DFT results

r2SCAN+rVV10 run on Mg4CdS5 [C2/m] finished: V/N = 18.0 Å^3/atom